Calculations on CuZn2AlTe4 (I-4) with r2SCAN yield a clamped-ion dielectric permittivity ε(∞) of 8.21, a min ω_opt(Γ) of 60 1/cm, a wavenumber of the highest vibrational mode at the Brillouin zone center with TO–LO splitting of 325 1/cm and an average polar-mode frequency ⟨ω⟩ of 185 1/cm.